- 4H-SiC, B_Si–B_C complex, 4H polytype, charge -1, spin 1/2, on the hexagonal site of Si and the quasi-cubic site of C, about Cs symmetry, nucleus: C with 4 Si at 1.88 to 1.91 Å, 3.14 Å from the atom with the most spin, mean of 2 alike: HSE ¹³C isotropic hyperfine parameter a_iso 9.77 MHz, dipolar ¹³C hyperfine coupling constant T (A∥ = a_iso + 2T) 3.68 MHz, Voronoi spin population of the atom 0.033 electrons, local s-channel spin population (PAW-sphere projection) 0.002 electrons, PAW-sphere p spin population of the atom 0.019 electrons
- gaseous Te(NH2)(NEtMe), name: amido(ethylmethylamido)tellurium: ωB97X-D3(BJ) zero-point energy E_ZP 3.729 eV
- bare Cu(111), F atom (bonded to Mo, and to Cu of the surface; one of 3 alike) of intact adsorbed MoF6, coverage 1.14 per nm²: r2SCAN ΔSCF on r2SCAN+rVV10 geometries (remark: its lab check passed, but had no case like this) F 1s binding energy (referenced to the Fermi level, calibrated to one measured line) 683.86 eV
- vacuum-separated Hf0.5Zr0.5O2 (010) slab containing 12 cation layers and constructed from the monoclinic structure (space group P21/c), Hf and Zr in alternate planes, bare: r2SCAN on r2SCAN+rVV10 geometries (remark: not checked against measurements) surface energy γ (mean of both faces) 1.5 J/m^2, relative energy with the bulk monoclinic (P21/c) phase set to zero 205.3 meV per cation, absolute difference in E_vac between the top and bottom surfaces 0.08 eV
- gaseous YCp⁻, doublet, anion of: (cyclopentadienyl)yttrium: ωB97X-D3(BJ) zero-point energy E_ZP 2.230 eV
- Ga-Zn-O in the amorphous phase (Ga:Zn at. ratio 1:5), O atom (bonded to 2 Ga and 2 Zn; 3.49 Å from the defect) at an O vacancy (charge 0; the missing O was bonded to 1 Ga and 2 Zn; nearest metals Ga at 1.6 Å, Zn at 1.6 Å, Zn at 1.7 Å, Zn at 3.2 Å and Ga at 3.3 Å): r²SCAN (remark: not checked against measurements; a learned potential made the glass; with the core hole its sign may differ) initial-state O 1s core-level binding energy shift relative to the O average in the defect-free film 0.51 eV, O 1s binding energy shift in the initial-state approximation, relative to the same atom without the defect 0.06 eV
- CoSi2 (space group Fm-3m, No. 225), free-standing (100) slab, 0.71 nm thick,, 5 atomic layers, both faces Si-terminated, with 7.1 N atoms/nm² adsorbed in an ordered layer on the top face, 300 K, current along [001]: PBEsol on rescaled r2SCAN geometries (remark: not checked against measurements) ballistic conductance per unit width G/W 5.35 G₀/nm, ballistic conductance per unit cross-sectional area 0.585 ×10¹⁵ S/m², conductance per unit cross section relative to bulk in the ballistic limit 0.726, (σ/τ)/(σ/τ)_bulk at equal constant τ 0.495, ballistic conductance normalized to the clean-film value in the same crystallographic direction 0.717
- amorphous In-Zn oxide (In:Zn = 2:1), In atom (bonded to 6 O at 2.07 to 2.34 Å), defect-free, quenched sample 1: HSE06 on r2SCAN geometries (remark: such values missed their lab check, which had only other elements; a learned potential made the glass; the sign means little, as η is near 1) quadrupole coupling constant C_Q of ¹¹⁵In -253 MHz
- amorphous InGaZnO4 cooled from the melt at 3 K/ps, O atom (bonded to 3 In and 1 Zn at 1.90 to 2.45 Å), defect-free, quenched sample 7: LAK on r2SCAN geometries (remark: such values missed their lab check; a learned potential made the glass) NQCC C_Q for ¹⁷O 2.59 MHz
- fluorinated monoclinic HfO2(-111), with 18.3 F per nm², reaction Hf* + F* + HNMe2(g) → Hf(NMe2)* + HF(g) at a top Hf atom (originally bonded to already come out onto the surface, 6.3 Å from its site, and has 6 F), in a rebuilt form of the surface, 1.31 nm² cell: r2SCAN+rVV10 (remark: not checked against measurements; the surface has many rebuilt forms, and lower ones may exist; the surface is metastable, as it has a lower form) reaction energy of the ligand's uptake 0.95 eV
- pristine tungsten (110) substrate, Si atom (in ClSi; bonded to Cl, and to 3 W of the surface) of the adsorbed product of the step SiH2Cl2 → SiH2Cl* + Cl*, coverage 0.88 per nm²: r2SCAN ΔSCF on r2SCAN+rVV10 geometries (remark: its lab check passed, but had no case like this; the product may have lower forms) Si 2p3/2 binding energy (referenced to the Fermi level, calibrated to one measured line) 100.43 eV
- shorted FeCAP made of (001)-oriented Pca21 ZrO2 and (111)-oriented, zirconium-terminated ZrN electrodes, 8 cation planes thick, rock-salt ZrN strained to fit the film, abrupt single-domain model, polarization counted from cubic fluorite: TASK on r2SCAN+rVV10 geometries (remark: not checked against measurements; the electrode is strained by up to 6.2%; a band edge is near the Fermi level in r2SCAN+rVV10, so carriers may spill into the film) out-of-plane electric field E_film (negative if opposed to the polarization P) -3.5 MV/cm